Simulation summary

Task: estimate the DFT (r2SCAN) result for LaRhGeSi2 (space group I4mm).
Answer: density of electronic states at ε_F 0.33 per eV per atom

Task: estimate the DFT (r2SCAN) result for Ba8IrPdAu2 (space group P2/m).
Answer: density of states at the Fermi level with spin-orbit coupling 0.48 per eV per atom

Task: estimate the r2SCAN+rVV10 shifted to the HSE06 gap result for K2BiAuCl6 (space group P1).
Answer: E_onset (direct absorption, α = 1/μm) 4.37 eV, calculated offset of the absorption onset above the band gap 0.12 eV, E_onset (direct absorption, α = 10/μm) 4.63 eV, direct absorption coefficient at 589 nm 0.00 per μm and η_max of an ideal 0.5 μm thick solar cell (direct transitions only) 0.0 %

Q: What does r2SCAN+rVV10 shifted to the HSE06 gap give for C16H12Cu2HgI4N2S (space group C2/c)?
A: The refractive index at 589 nm in a direction 28° from the a axis is 2.08, the refractive index n_b at 589 nm is 2.12 and the index of refraction at 589 nm for light polarized 22° from the c-axis is 2.41.

Q: What does DFT (r2SCAN) give for Au2InSn3 (space group Ibam)?
A: The reflectance at 450 nm is 68 %, the reflectance at 550 nm is 69 %, the reflectance at 633 nm is 72 % and the reflectance at 650 nm is 74 %.

Task: estimate the hybrid DFT (HSE06) result for AgAlSnS4 (space group I-4).
Answer: calculated band-gap energy 2.8 eV

Q: What does r2SCAN+rVV10 give for RbGdTe2 (space group R-3m)?
A: The atomic volume is 37 Å^3/atom.

Task: estimate the DFT (r2SCAN) result for Ca5LaIn4 (space group P4/mmm).
Answer: zz component of the La electric-field-gradient tensor in its principal axis system -8.01 ×10²¹ V/m², η_Q(La) 0.00, absolute value of eQV_zz/h at the lanthanum nucleus 39.9 MHz and La NQR frequency ν_NQR (highest line) 8.54 MHz

Task: estimate the DFT (r2SCAN) result for V6NiRh5 (space group Immm).
Answer: E_f -0.4 eV atom⁻¹

Task: estimate the DFT (r2SCAN) result for Ti4TaCo (space group Cmmm).
Answer: wavelength at the reflectance minimum 400 nm and reflectivity at the dip 51 %

Q: What does DFT (r2SCAN) give for Sr3Fe2Cu2As4 (space group P2/c)?
A: The density of electronic states at ε_F is 0.17 per eV per atom.

Q: What does hybrid DFT (HSE06) give for Ni2P3O10 (space group P2_1/m)?
A: The calculated direct gap E_g^dir is 1.21 eV.

Task: estimate the DFT (r2SCAN) result for hcp Cu (space group P6_3/mmc).
Answer: Cu 3d PDOS per atom integrated over occupied states 9.8 and occupied Cu 3d band center relative to the Fermi level -2.99 eV

Q: What does DFT (r2SCAN) give for Rb7N12Se (space group R-3)?
A: The avg. Bader charge (Rb) is 0.83 e, the avg. Bader charge (N) is -0.36 e and the avg. Bader charge (Se) is -1.46 e.

Q: What does r2SCAN+rVV10 give for RaB2H6 (space group R3m)?
A: The B 2p PDOS per atom integrated over occupied states is 2.9, the DOS-weighted average of E − E_VBM over occupied B 2p states is -2.12 eV, the H 1s PDOS per atom integrated over occupied states is 1.0 and the DOS-weighted average of E − E_VBM over occupied H 1s states is -3.60 eV.

Q: What does DFT (r2SCAN) give for CaZn2Al6 (space group P4/mmm)?
A: The calculated band-gap energy is 0.0 eV.